Calculated properties

SiC in P63mc, Si-site Sc at the Si-core 90° partial (Shockley type, basal plane), 4H polytype, Burgers vector 1/3⟨1-100⟩, line along ⟨11-20⟩, glide plane (0001), core structure: glide set, with the double-period reconstruction, one defect per 12.3 Å of line by r2SCAN meta-GGA (remark: this method missed its lab check in Si) -> binding energy to the dislocation (positive if they attract, charge -1) 1.48 eV, binding energy to the dislocation (positive if they attract, charge 0) 2.45 eV